Relaxed structures from a DFT study of interstitial O near the interface of orthorhombic HfO2(100) on amorphous SiO2

They can include metastable forms and reference structures, such as a clean host or a free molecule. Learned potentials proposed many of the starting structures, and made any amorphous part.

A periodic cell (Hf50O175Si37, charge +1, net moment 1 μB), relaxed in HSE06:
262
Lattice="11.2608 0 0 0.0512 11.2991 0 0 0 25.829" pbc="T T T"
O 9.618 7.987 0.021
O 6.695 1.093 0.134
O 2.861 6.019 0.131
O 11.137 10.23 0.066
O 4.923 7.641 0.18
O 9.253 1.91 0.318
O 0.317 6.782 0.337
O 7.213 8.849 0.288
O 4.846 4.138 0.423
O 2.421 10.916 0.372
Hf 2.383 1.828 0.944
Hf 9.073 4.125 0.949
Hf 1.079 4.968 0.934
Hf 3.508 9.272 0.99
Hf 11.198 8.584 1.225
Hf 6.781 10.708 1.241
Hf 5.858 2.783 1.343
Hf 4.591 5.877 1.26
Hf 8.173 7.384 1.412
Hf 10.391 0.594 1.456
O 4.209 1.58 1.791
O 8.712 10.702 1.789
O 10.866 3.739 1.857
O 6.521 6.208 1.875
O 1.816 8.47 1.883
O 7.644 3.343 2.407
O 2.006 3.372 2.438
O 5.273 10.05 2.355
O 0.926 1.07 2.452
O 3.174 5.548 2.62
O 8.831 5.591 2.579
O 4.088 7.849 2.554
O 9.832 7.913 2.575
O 6.458 1.01 2.723
O 10.932 10.193 2.728
O 0.706 6.147 2.934
O 5.279 3.951 3.036
O 9.766 1.672 3.102
O 7.433 8.624 3.061
O 3.016 10.681 3.073
Hf 4.586 0.505 3.603
Hf 0.264 2.829 3.598
Hf 6.998 5.086 3.626
Hf 2.371 7.287 3.583
Hf 5.515 8.516 3.827
Hf 9.161 9.645 3.802
Hf 7.922 1.859 3.993
Hf 3.418 4.058 3.992
Hf 10.258 6.263 4.006
Hf 1.247 10.82 3.977
O 5.622 6.383 4.38
O 3.481 1.962 4.462
O 10.313 4.214 4.531
O 1.237 8.746 4.505
O 8.121 11.196 4.564
O 0.518 1.268 5.023
O 5.196 10.288 5.027
O 7.277 3.585 5.067
O 2.742 5.807 5.094
O 9.614 7.998 5.053
O 1.674 3.53 5.215
O 8.43 5.787 5.2
O 3.874 8.081 5.186
O 6.111 1.397 5.291
O 10.648 10.319 5.301
O 6.598 8.166 5.628
O 4.606 4.24 5.744
O 0.199 6.487 5.731
O 2.505 11.043 5.716
O 9.133 2.045 5.77
O 7.568 9.187 5.802
Hf 4.568 6.33 6.223
Hf 2.321 1.787 6.25
Hf 9.093 4.058 6.278
Hf 0.094 8.578 6.253
Hf 6.838 11.085 6.324
Hf 10.335 0.642 6.606
Hf 1.383 5.104 6.634
Hf 8.162 7.284 6.64
Hf 3.692 9.644 6.587
Hf 5.83 2.946 6.667
O 6.409 6.06 7.106
O 1.94 8.553 7.146
O 4.126 1.738 7.21
O 10.918 3.964 7.182
O 8.643 10.928 7.267
O 0.853 1.134 7.586
O 7.633 3.44 7.729
O 3.166 5.657 7.666
O 9.911 7.938 7.676
O 5.464 10.225 7.668
O 8.8 5.663 7.848
O 4.303 7.956 7.818
O 11.002 10.178 7.816
O 2.01 3.384 7.923
O 6.494 1.208 7.959
O 0.798 6.252 8.342
O 9.774 1.784 8.445
O 7.522 8.465 8.361
O 3.109 10.775 8.362
O 5.255 3.933 8.46
Hf 2.516 7.401 8.83
Hf 9.2 9.702 8.844
Hf 0.21 2.892 8.929
Hf 6.934 5.194 8.909
Hf 4.722 0.649 8.954
Hf 1.244 10.8 9.106
Hf 10.226 6.414 9.203
Hf 7.933 1.929 9.33
Hf 3.429 4.034 9.33
Hf 5.71 8.673 9.27
O 5.691 6.602 9.674
O 1.258 8.739 9.698
O 10.357 4.372 9.874
O 3.548 1.962 9.997
O 8.254 11.219 9.98
O 0.653 1.231 10.092
O 2.748 5.819 10.23
O 9.602 8.155 10.248
O 5.059 10.425 10.339
O 10.681 10.359 10.333
O 7.302 3.698 10.4
O 8.419 5.954 10.385
O 3.87 8.175 10.507
O 6.184 1.442 10.593
O 1.637 3.521 10.613
O 6.984 8.947 10.947
O 4.664 4.307 11.048
O 0.112 6.617 11.027
O 2.272 10.846 11.034
O 9.127 2.209 11.143
Hf 4.468 6.38 11.419
Hf 0.113 8.705 11.413
Hf 2.175 1.561 11.487
Hf 9.024 4.267 11.494
Hf 9.967 0.431 11.659
Hf 6.776 10.946 11.652
Hf 1.238 5.223 11.821
Hf 8.211 7.534 11.817
Hf 5.915 3.041 12.067
O 6.39 6.333 12.131
Hf 3.556 9.614 12.075
O 1.932 8.38 12.361
O 10.832 3.968 12.508
O 0.296 1.468 12.601
O 8.479 11.062 12.603
O 3.005 5.806 12.78
O 9.872 8.166 12.845
O 3.498 0.861 12.892
O 10.979 10.274 12.912
O 8.78 5.789 12.967
O 6.117 1.263 13.093
O 4.64 7.726 13.105
O 5.249 10.334 13.111
O 1.907 3.236 13.246
O 7.465 3.796 13.192
Si 0.288 2.853 13.413
O 4.521 3.329 13.533
Si 6.106 7.203 13.543
O 7.3 8.236 13.523
O 0.825 5.819 13.745
Si 4.835 0.511 13.758
O 2.589 9.744 13.925
Si 10.298 9.248 13.995
Si 7.812 5.139 14.123
Si 2.304 6.078 14.283
Si 3.173 3.46 14.364
O 6.469 5.982 14.585
O 0.295 8.627 14.783
O 10.985 2.672 14.86
O 2.929 4.851 15.129
O 2.578 7.4 15.141
Si 1.863 8.845 15.078
O 9.194 9.595 15.114
O 4.764 0.667 15.377
O 2.844 2.303 15.446
O 8.689 4.969 15.457
O 0.374 0.299 15.948
Si 11.003 1.755 16.192
Si 4.09 1.811 16.351
O 9.495 7.335 16.412
O 5.012 3.152 16.495
O 1.877 9.556 16.541
O 9.455 1.543 16.593
Si 9.225 8.924 16.61
Si 9.388 5.755 16.702
O 10.78 4.998 17.037
Si 0.634 10.447 17.09
O 0.53 2.61 17.309
O 7.445 3.076 17.256
O 10.51 9.616 17.341
O 7.817 9.153 17.42
Si 5.995 3.594 17.705
Si 8.628 2.167 17.83
O 3.67 1.373 17.852
Si 11.026 3.795 18.108
O 6.06 5.167 18.101
O 8.596 5.56 18.076
O 1.006 11.221 18.46
O 7.971 0.973 18.681
O 9.665 3.093 18.668
Si 7.085 8.909 18.879
O 5.52 2.769 19.005
Si 7.301 5.803 18.97
O 5.47 9.064 19.155
Si 4.233 1.852 19.319
O 0.645 4.296 19.334
O 7.297 7.371 19.264
O 1.252 6.87 19.66
Si 8.443 0.089 19.943
O 7.812 9.93 19.899
Si 0.359 10.91 19.914
O 10.078 11.285 19.901
O 4.704 0.552 20.123
O 0.521 9.331 20.071
O 3.266 2.659 20.354
O 7.429 5.048 20.381
Si 1.134 5.413 20.358
O 3.071 8.688 20.352
Si 1.537 8.2 20.542
Si 4.676 8.771 20.563
O 2.6 5.085 20.913
O 0.99 0.43 21.109
O 5.054 4.342 21.191
O 8.054 0.869 21.277
O 5.193 7.426 21.305
Si 3.542 3.893 21.404
O 0.147 5.511 21.642
Si 4.678 0.172 21.699
Si 6.56 4.599 21.662
O 5.024 9.898 21.674
O 1.081 7.909 22.073
O 7.212 3.242 22.217
O 3.257 0.448 22.36
Si 7.256 1.651 22.403
Si 1.68 0.654 22.537
O 5.773 1.029 22.517
O 6.485 5.752 22.801
Si 0.43 6.607 22.804
Si 5.463 7.01 22.848
O 3.349 3.655 23.001
O 1.371 2.124 23.139
O 4.073 6.688 23.596
O 10.342 6.778 23.669
O 6.182 8.198 23.712
O 1.21 10.883 23.653
O 8.096 1.418 23.772
O 1.59 6.186 23.832
Si 2.492 2.839 24.109
Si 2.809 6.937 24.6
O 3.295 1.738 24.953
O 2.638 8.466 25.101
Si 5.868 8.674 25.203
Si 1.107 11.074 25.235
Si 7.9 1.936 25.257
Si 10.131 6.447 25.256
O 1.856 3.569 25.475
O 10.623 4.797 25.5
O 7.409 3.431 25.616
O 5.186 10.096 25.571
O 0.557 1.234 25.771
O 8.59 5.899 25.818

A periodic cell (Hf50O175Si37, charge -1, net moment 1 μB), relaxed in HSE06:
262
Lattice="11.2608 0 0 0.0512 11.2991 0 0 0 25.829" pbc="T T T"
O 9.634 7.981 0.024
O 6.688 1.097 0.106
O 2.879 6.018 0.12
O 11.142 10.211 0.07
O 4.931 7.631 0.193
O 9.257 1.894 0.303
O 0.344 6.792 0.329
O 7.216 8.85 0.302
O 4.845 4.145 0.401
O 2.422 10.917 0.378
Hf 9.089 4.126 0.944
Hf 2.371 1.822 0.958
Hf 1.109 4.988 0.983
Hf 3.524 9.297 1.058
Hf 6.776 10.727 1.241
Hf 5.846 2.784 1.327
Hf 4.596 5.872 1.282
Hf 11.204 8.579 1.252
Hf 8.179 7.369 1.407
Hf 10.375 0.576 1.474
O 4.208 1.563 1.762
O 6.548 6.157 1.821
O 8.693 10.691 1.774
O 10.882 3.737 1.851
O 1.829 8.464 1.885
O 0.923 1.058 2.446
O 7.642 3.339 2.387
O 2.007 3.352 2.443
O 5.3 10.031 2.369
O 3.132 5.533 2.592
O 8.853 5.576 2.551
O 4.106 7.842 2.575
O 9.826 7.905 2.574
O 6.447 1.024 2.706
O 10.914 10.19 2.735
O 0.699 6.143 2.913
O 5.267 3.932 3.001
O 3.016 10.664 3.03
O 9.765 1.688 3.083
O 7.431 8.523 3.093
Hf 4.593 0.49 3.601
Hf 0.261 2.823 3.604
Hf 7.007 5.071 3.602
Hf 2.387 7.29 3.609
Hf 5.539 8.474 3.904
Hf 9.123 9.592 3.867
Hf 7.922 1.869 3.998
Hf 3.432 4.057 4
Hf 10.266 6.249 4.007
Hf 1.24 10.801 3.973
O 5.548 6.299 4.275
O 3.488 1.954 4.437
O 10.299 4.212 4.523
O 1.21 8.741 4.481
O 8.137 11.228 4.51
O 0.517 1.254 5.003
O 9.669 7.954 5.04
O 5.18 10.282 5.002
O 7.27 3.586 5.058
O 2.759 5.788 5.085
O 3.781 8.08 5.145
O 1.674 3.52 5.206
O 8.388 5.811 5.157
O 6.138 1.366 5.295
O 10.64 10.309 5.312
O 4.609 4.219 5.737
O 0.233 6.467 5.712
O 7.791 9.249 5.722
O 2.513 11.035 5.687
O 9.149 2.066 5.758
O 6.232 8 5.817
Hf 2.324 1.776 6.24
Hf 4.613 6.355 6.2
Hf 9.08 4.088 6.284
Hf 0.087 8.562 6.264
Hf 6.869 11.009 6.3
Hf 10.332 0.65 6.608
Hf 1.406 5.101 6.64
Hf 8.028 7.354 6.575
Hf 3.698 9.629 6.575
Hf 5.838 2.929 6.667
O 6.398 5.937 7.099
O 1.941 8.544 7.128
O 4.126 1.731 7.172
O 10.917 3.97 7.168
O 8.651 10.983 7.301
O 0.857 1.137 7.564
O 9.878 7.951 7.648
O 5.45 10.229 7.617
O 7.652 3.418 7.73
O 3.189 5.662 7.662
O 8.771 5.681 7.814
O 4.288 7.961 7.825
O 11.011 10.182 7.809
O 2.017 3.383 7.917
O 6.5 1.194 7.958
O 0.794 6.251 8.331
O 7.51 8.497 8.344
O 3.104 10.773 8.349
O 9.788 1.781 8.449
O 5.256 3.876 8.476
Hf 2.524 7.404 8.832
Hf 9.219 9.698 8.84
Hf 4.731 0.652 8.927
Hf 0.212 2.889 8.922
Hf 6.938 5.172 8.912
Hf 1.248 10.78 9.113
Hf 10.194 6.415 9.156
Hf 7.937 1.912 9.33
Hf 3.432 4.029 9.332
Hf 5.701 8.68 9.264
O 1.236 8.731 9.647
O 5.691 6.578 9.665
O 10.31 4.348 9.824
O 3.541 1.955 9.984
O 8.282 11.221 9.998
O 0.683 1.222 10.067
O 2.745 5.824 10.236
O 9.58 8.148 10.23
O 5.174 10.445 10.218
O 10.693 10.347 10.328
O 7.304 3.69 10.408
O 8.406 5.955 10.376
O 3.893 8.178 10.514
O 6.187 1.454 10.608
O 1.625 3.538 10.611
O 11.288 6.555 10.997
O 6.983 8.924 10.957
O 9.139 2.209 11.146
O 4.657 4.302 11.052
O 2.284 10.81 11.097
Hf 4.467 6.389 11.41
Hf 0.147 8.644 11.407
Hf 2.181 1.547 11.481
Hf 9.039 4.266 11.468
Hf 9.935 0.401 11.646
Hf 6.729 10.931 11.643
Hf 1.253 5.265 11.823
Hf 8.224 7.54 11.813
Hf 5.911 3.039 12.078
O 6.386 6.343 12.136
O 1.831 8.219 12.291
Hf 3.356 9.47 12.276
O 10.839 3.991 12.496
O 0.294 1.481 12.573
O 8.446 11.052 12.598
O 3.028 5.798 12.806
O 3.471 1.002 12.942
O 9.89 8.159 12.864
O 10.975 10.293 12.904
O 8.779 5.789 12.962
O 5.176 10.358 13.049
O 6.09 1.263 13.108
O 4.626 7.716 13.143
O 1.911 3.271 13.241
O 7.47 3.789 13.205
Si 0.301 2.865 13.378
Si 6.107 7.206 13.545
O 7.298 8.241 13.533
O 4.552 3.404 13.569
Si 4.789 0.511 13.748
O 0.823 5.84 13.751
Si 10.331 9.261 13.987
Si 7.813 5.139 14.111
O 2.744 9.846 14.163
Si 2.3 6.113 14.29
Si 3.176 3.5 14.355
O 6.479 5.986 14.592
O 11.01 2.677 14.837
O 0.335 8.719 14.818
O 2.907 4.877 15.148
O 9.202 9.597 15.1
O 2.559 7.423 15.176
Si 1.911 8.912 15.155
O 4.76 0.67 15.38
O 2.853 2.345 15.452
O 8.693 4.979 15.457
O 0.391 0.3 15.956
Si 11.038 1.769 16.166
Si 4.092 1.82 16.336
O 9.495 7.35 16.43
O 5.037 3.145 16.509
O 9.487 1.571 16.572
Si 9.206 8.941 16.591
Si 9.39 5.765 16.694
O 1.828 9.521 16.68
O 10.786 5.019 17.039
Si 0.591 10.461 17.122
O 0.557 2.636 17.285
O 7.47 3.071 17.284
O 7.78 9.154 17.389
O 10.443 9.664 17.371
Si 6.013 3.579 17.716
O 3.669 1.393 17.85
Si 8.669 2.166 17.823
Si 11.052 3.808 18.093
O 6.067 5.154 18.112
O 8.605 5.558 18.076
O 0.852 0.005 18.476
O 8.043 0.947 18.658
O 9.701 3.092 18.669
Si 7.068 8.908 18.851
O 5.539 2.756 19.02
Si 7.309 5.802 18.965
O 5.457 9.063 19.149
O 7.289 7.372 19.241
Si 4.233 1.857 19.316
O 0.665 4.311 19.326
O 1.278 6.879 19.658
O 7.793 9.922 19.878
Si 0.345 10.927 19.943
Si 8.429 0.075 19.954
O 0.571 9.35 20.024
O 4.686 0.552 20.124
O 10.055 11.235 20.052
O 3.278 2.671 20.359
O 7.439 5.066 20.388
Si 1.152 5.423 20.356
O 3.092 8.689 20.386
Si 1.553 8.211 20.539
Si 4.696 8.781 20.576
O 2.617 5.093 20.912
O 1 0.442 21.124
O 7.965 0.879 21.246
O 5.063 4.355 21.201
O 5.23 7.443 21.315
Si 3.551 3.901 21.417
O 0.166 5.526 21.638
Si 4.671 0.185 21.705
Si 6.569 4.619 21.67
O 5.058 9.918 21.674
O 1.051 7.939 22.055
O 7.22 3.26 22.221
O 3.249 0.428 22.367
Si 7.231 1.669 22.408
O 5.736 1.075 22.527
Si 1.677 0.66 22.561
O 6.501 5.768 22.808
Si 0.442 6.626 22.806
Si 5.48 7.029 22.866
O 3.349 3.66 23.008
O 1.374 2.138 23.141
O 4.085 6.706 23.59
O 10.355 6.778 23.668
O 6.194 8.214 23.73
O 1.201 10.886 23.663
O 8.091 1.417 23.755
O 1.62 6.225 23.811
Si 2.491 2.848 24.129
Si 2.829 6.964 24.616
O 3.288 1.73 24.946
O 2.666 8.487 25.113
Si 7.905 1.937 25.25
Si 5.867 8.675 25.23
Si 10.156 6.446 25.263
Si 1.105 11.065 25.253
O 1.863 3.574 25.489
O 10.651 4.805 25.508
O 7.424 3.434 25.593
O 5.186 10.098 25.583
O 0.548 1.226 25.771
O 8.609 5.894 25.795
